DD-PBE0 on HSE06 geometries predicts that Ti on Al's site next to interstitial H in wurtzite AlN (P63mc) (charge -2, spin 1, about Cs symmetry, nucleus: Al with 4 N at 1.82 to 1.91 Å, 3.07 Å from the atom with the most spin, mean of 2 alike) (remark: the isotropic part lacks core polarization) has a ²⁷Al isotropic hyperfine coupling constant of 11.0 MHz and a ²⁷Al dipolar hyperfine coupling b (A∥ = a_iso + 2b) of 0.59 MHz.